Computed values

orthorhombic La3Pd [Cmcm], (110) slab, 11.0 Å film
functional: DFT-HSE06
E_vac − E_F: 2.64 eV

tetragonal Ag3Sn [I4/mmm], (100) slab, 8.4 Å film
functional: MS0
E_vac − E_F: 4.33 eV

tetragonal YbAg2Si2 [I4/mmm], (100) slab, 8.3 Å film
functional: DFT-r2SCAN
E_vac − E_F: 4.05 eV

Ca3PtAl3Sn2, (10-10) film, about 12 Å thick (on the ordered crystal's own axes)
functional: DFT-r2SCAN
E_vac − E_F: 3.32 eV

hexagonal Ca3Au2AgIn3 [P-62m], (10-10) slab, 13.7 Å film
functional: DFT-HSE06
E_vac − E_F: 3.16 eV

orthorhombic CaLa3Pt2 [Pmc21], (110) slab, 8.6 Å film
functional: vdW-DF-cx
E_vac − E_F: 1.54 eV

monoclinic CoPt3Ni2 [C2/m], (100) slab, 6.5 Å film
functional: DFT-HSE06
E_vac − E_F: 4.75 eV

rhombohedral KPtF6 (potassium hexafluoroplatinate(V)) [R-3], (11-20) slab, 3.7 Å film
functional: DFT-PBEsol
E_vac − E_F: 8.01 eV

Ba3Ti2O6 [I4/mmm], (101) surface, 11.7 Å film
functional: HSEsol
E_vac − E_F: 1.99 eV

trigonal SnTe2 (tin ditelluride) [P-3m1], (10-10) slab, 11.1 Å film
functional: optPBE-vdW
E_vac − E_F: 4.76 eV

Mg4Ag3Sn [R-3m], (11-20) surface, 9.5 Å film
functional: DFT-r2SCAN
E_vac − E_F: 4.02 eV

rhombohedral IrRh2Pt [R-3m], (11-20) slab, 5.4 Å film
functional: MS0
E_vac − E_F: 4.98 eV